Computed values

crystal, case, method, remark, net Bader charge of the adsorbate [e], adsorption-induced work function change [eV], ω_max of the adsorbate (harmonic) [cm^-1]
"MoF/Mo₃Si(110) (Si-terminated, Si precoverage 14.8 nm⁻²)", simulation cell of 1.35 nm² in the surface plane, rev-vdW-DF2, the surface itself rearranges; the layer has a lower arrangement that the search missed, 0.01, 0.29, 594